Computed values

We ran HSE06 hybrid DFT on Ti₂Te₃ in P3̄1c and found that its highest Ti on-site moment magnitude within atom-centered spheres is 0.89 μ_B. When CuNiAuO₄ in Imma is calculated with HSE06 hybrid DFT, the highest Ni on-site moment magnitude within atom-centered spheres is 1.69 μ_B, the highest Cu on-site moment magnitude within atom-centered spheres is 0.70 μ_B, the highest Au on-site moment magnitude within atom-centered spheres is 0.38 μ_B and the highest O on-site moment magnitude within atom-centered spheres is 0.21 μ_B.